DFT results

## monoclinic Sc<sub>2</sub>GaAlN<sub>4</sub> [C2/m]
MACE-MPA-0 (machine-learned potential) results
Hill shear modulus: 117.9 GPa
Young's modulus (Voigt–Reuss–Hill average): 298.6 GPa
Voigt-Reuss-Hill Poisson ratio ν<sub>VRH</sub>: 0.266
speed of sound (longitudinal, polycrystalline): 8.681 km/s
transverse wave speed c<sub>T</sub> in a polycrystalline solid: 4.901 km/s
Debye characteristic temperature from elastic data: 747.0 K

## monoclinic Sn<sub>3</sub>PbO<sub>8</sub> [Pm]
PBEsol+D3 results
remark: doubtful: it includes the strain energy of another functional's geometry
energy of mixing ΔE<sub>mix</sub> (reference states: PbO<sub>2</sub> and SnO<sub>2</sub>, both in space group Pnma): 10.40 meV/atom

## rhombohedral V<sub>7</sub>Al [R-3m], gallium at the aluminum position (Ga<sub>Al</sub>), 1 in 4
vdW-DF3-opt1 results
remark: doubtful: it includes the strain energy of another functional's geometry
ΔE<sub>sub</sub>: -0.1 eV

## tetragonal SrAuCuSi<sub>2</sub> [I-4m2]
DFT-HSE06 results
theoretical band-gap energy: 0.0 eV

## rhombohedral Sc<sub>3</sub>In<sub>2</sub>Al<sub>3</sub>N<sub>8</sub> [R3m], zirconium at the scandium position (Zr<sub>Sc</sub>) (site 3 of 3), 16.7% Zr
DFT-PBEsol results
remark: doubtful
total spin magnetic moment of the cell: 0.238 Bohr magnetons
maximum atom-resolved spin moment: 0.067 Bohr magnetons

## rhombohedral OsTlO<sub>3</sub>(11-20) slab [R-3], 10.9 Å film
HISS results
remark: doubtful: the gap is so narrow that the bands may be crossed or inverted
theoretical minimum vertical band gap: 0.126 eV

## Cr5Al [P4/mmm]
r²SCAN+rVV10 results
remark: doubtful
net magnetization: 0.5 μB per atom

## IrCoCuAl, (110)-oriented slab, about 8 Å thick, with Ni for the outermost Al
DFT-r2SCAN results
net magnetization: 0.6 μB per atom

## 1T-HfTe<sub>2</sub>, tin at the hafnium position (Sn<sub>Hf</sub>), 1 in 9
r²SCAN+D3(BJ) results
ΔE<sub>sub</sub>: 2.9 eV

## monoclinic Ag<sub>3</sub>Sc<sub>2</sub>AlO<sub>6</sub> [C2/m]
MACE-MPA-0+D3(BJ) (machine-learned potential) results
transverse wave speed c<sub>T</sub> in a polycrystalline solid: 3.085 km/s
Debye characteristic temperature from elastic data: 439.0 K

## Y2Pd6B [R-3m], (0001) surface, 9.3 Å film
DFT-r2SCAN results
work function Φ: 4.4 eV

## trigonal Sn<sub>2</sub>TeS<sub>6</sub> [P-31m]
rev-vdW-DF2 results
electron effective mass: 0.59 m₀

## arsenopyrite-type RhP<sub>2</sub>(100) slab [P2<sub>1</sub>/c], 5.3 Å film
optB88-vdW results
remark: doubtful
work function Φ: 5.2 eV

## tetragonal BaAg<sub>3</sub>Sn [I4mm]
DFT-PBEsol results
volume per atom: 25 Å^3/atom

## SrI2-type EuI<sub>2</sub>(001) slab, 8.1 Å film
HSEsol results
electron affinity (EA): 1.8 eV

## monoclinic InAl<sub>5</sub>As<sub>5</sub>Sb [Cm], neutral arsenic-site vacancy (V<sub>As</sub>) (site 2 of 5), 36-atom cell
DFT-HSE06 results
remark: doubtful
theoretical max. energy gap near E<sub>F</sub>: 0.597 eV
total spin magnetic moment of the cell: 0.500 Bohr magnetons
maximum atom-resolved spin moment: 0.035 Bohr magnetons